Calculated properties

According to HSE06@PBE, CdI2-type HfS2 (-1.5% biaxial strain in the (0001) plane) has a calculated electronic band gap of 1.64 eV. Experimentally, unstrained HfS2 (P-3m1) has a band gap of 2.0 eV (indirect).
At the r2SCAN meta-GGA level, alpha-CsCl in Pm-3m (+1.5% biaxial strain in the (001) plane, other dimensions held) shows a calculated electronic band gap of 5.85 eV. In experiments on unstrained CsCl (Pm-3m), the band gap is 8.3 eV.
At the HSE06@PBE level, 2H-WSe2 in P6_3/mmc (at 4 GPa) shows a calculated electronic band gap of 1.14 eV. In the lab, WSe2 (layer-type, P63/mmc) at ambient pressure shows a band gap of 1.2 eV.
According to HSE06@PBE, a 2D sheet of GeSe has a calculated electronic band gap of 2.97 eV.
At the optB88-vdW level, YReRh2Si2 in Cmmm shows a calculated electronic band gap of 0.00 eV.
According to GW (G0W0@PBE), W2SeTe3 in P3m1 (+2.4% uniaxial strain along [11-20]) has a calculated electronic band gap of 0.94 eV.
At the DFT-LDA level, CaTiB4C4 in P4/m (-1% biaxial strain in the (001) plane) shows a calculated electronic band gap of 0.00 eV.
According to DFT-LDA, ZrTiS2Se2 in P3m1 (-1% biaxial strain in the (0001) plane) has a calculated electronic band gap of 0.00 eV.
According to DFT (PBE), ReAuZn2 in P4/mmm has a calculated electronic band gap of 0.00 eV.
At the DFT (PBE) level, Sc2AlN3 in R3 shows a calculated electronic band gap of 1.82 eV.
At the DFT (PBEsol) level, HfSiO4 in P2 shows a calculated electronic band gap of 4.66 eV. Measurements on HfSiO4 (amorphous) find a band gap of 6.0 eV.
According to DFT (PBE), LaY2LuO6 in P3m1 has a calculated electronic band gap of 3.93 eV.